Simulation summary

We ran MACE-MPA-0 (machine-learned potential) on orthorhombic ordered In₀.₂₅Al₀.₇₅P₀.₅As₀.₅ (Pmm2, no. 25) (-1.5% biaxial strain parallel to (010)) and found that its volume is 23 Å³ per atom.

When tetragonal Ti-Ta-Ru compound TiTaRu₂ (P4/mmm, no. 123) (+2% [001] uniaxial strain) is calculated with PBE, the average transverse strain is -0.771 %.